Computed values

[r2SCAN + dilute-defect thermodynamics] Ru2Si [#62], 0.2 at.% Ru-rich (remark: this method missed its lab check on diffusion in compounds): effective activation energy of Ru vacancy diffusion along the c axis at 300 °C (formation + migration) = 3.59 eV, effective activation energy of Si vacancy diffusion along the c axis at 300 °C (formation + migration) = 4.40 eV, c-axis effective activation energy for diffusion mediated by Ru interstitials at 300 °C, E_f + Em = 4.21 eV